[PBEsol+U] reznitskyite (VMgCaO₄F), Ag-on-Ca substitution (Ag_Ca), 1 in 4: cell spin magnetic moment = 0.999 Bohr magnetons, largest atomic spin magnetic moment = 0.433 Bohr magnetons
[GGA-PBEsol] cubic V₄MgS₈ (space group F4̄3m, #216), Te-on-S substitution (Te_S) (4-fold site), 1 in 32: cell spin magnetic moment = 22.06 Bohr magnetons, largest atomic spin magnetic moment = 1.268 Bohr magnetons
[r2SCAN+D3(BJ)] orthorhombic ordered TiBr₀.₅I₂.₅ (space group Amm2, #38), Se-on-I substitution (Se_I) (site 2 of 3), 1 in 20 (remark: doubtful: the cells may differ in a second way, such as a distortion that only some of them made, so their differences needn't come from the stated change): cell spin magnetic moment = 1 Bohr magnetons, largest atomic spin magnetic moment = 0.614 Bohr magnetons
[r2SCAN+D3(BJ)-ATM] rhombohedral Tl₂SrBaI₆ (space group R3, #146), neutral antisite Ba on the Tl sublattice (Ba_Tl) (site 2 of 2), 30-atom cell: cell spin magnetic moment = 1 Bohr magnetons, largest atomic spin magnetic moment = 0.363 Bohr magnetons